Calculated properties

rock salt Zn0.67Mg0.33O with S on 8.33% of the anion sites, stress-free, one quasi-random Zn32Mg16O44S4 cell by r2SCAN+rVV10 => effective coordination number of S 5.9, mean bond length of S 2.339 Å